Computed values

second transition structure in the aqueous cleavage of the Ga-O bond of GaF2(H2O)-OGa(OH)2(H2O) (a cluster model of Ga2O3) by H2O2 whose O-O bond stays intact, 3 further explicit waters, etchant at 1 mol/L, a path on which the metal first binds the new group; at this point: Ga-O breaks
functional: ωB97M-V/SMD//B3LYP-D4
Wiberg index of the scissile Ga–O bond to the leaving group: 0.09